First-principles data

amorphous InGaZnO4 of low density (5.53 g/cm³), O atom (bonded to 1 In and 2 Ga; to 1 In, 2 Ga and 1 Zn without the defect; 3.42 Å from the defect) at an O vacancy (charge 0; the missing O was bonded to 2 In and 1 Ga; nearest metals Ga at 1.2 Å, In at 1.8 Å, In at 2.6 Å, Ga at 3.3 Å and Zn at 3.6 Å); r2SCAN (remark: such values missed their lab check; a learned potential made the glass); ¹⁷O C_Q: 5.90 MHz; asymmetry parameter of the nuclear quadrupole interaction: 0.15
baddeleyite-type HfO2, rhenium atom occupying a hafnium lattice site, net spin moment: 0 μB for charge -3, 1 μB for charge -4, metastable defect configuration for charge -3; HSE06 (remark: one charge is never the lowest (negative U); a lower electronic state was found; such energies were too low in their lab check); classical (Franck-Condon) emission energy for radiative electron capture at charge -3: 0.39 eV; E_opt (vertical), electron photoionization to the conduction band from charge -4: 2.40 eV
dried amorphous SiO2, with strained, exposed Si and 1.4 free OH per nm², reaction O-H* + SiHCl3 → O-SiHCl2* + HCl, 1.45 nm² cell, gas at 10 Pa; transition-state theory on HSE06-D3(BJ)//r2SCAN+rVV10 (remark: r2SCAN+rVV10 missed its lab check on sticking probabilities; a higher saddle may lie on the way; one patch of a glass that a learned potential made; the slab has a lower form; with estimated vibrations); log10(net TOF / s⁻¹) at 150 °C, without competing reactions: -4.1; log10(net TOF / s⁻¹) at 250 °C, without competing reactions: -3.4; log10(net TOF / s⁻¹) at 350 °C, without competing reactions: -2.9; log10(net TOF / s⁻¹) at 450 °C, without competing reactions: -2.5
cyclo[CCCCHCHCH] adsorbed on Ru(10-15); rev-vdW-DF2; nearest surface Ru distance from adsorbate C: 2.04 Å; length of the longest C-C bond within the adsorbed species: 1.45 Å; internal C-H bond length of the adsorbate: 1.09 Å
Si(110) surface with all other sites capped by H, band of the Si-H stretch of SiH bonded to three Si (2 modes per cell) at the reacting site after the step SbH3(g) → SbH2* + H* (at two bonded surface atoms (bare Si and bare Si)), 1.3 nm² per periodic cell; r2SCAN+rVV10 (remark: the product may have lower forms); intensity-weighted band center in the harmonic approximation: 2143 cm⁻¹; anharmonic wavenumber estimated from a Morse potential: 2063 cm⁻¹; harmonic vibrational frequency upon H-to-D isotopic substitution: 1541 cm⁻¹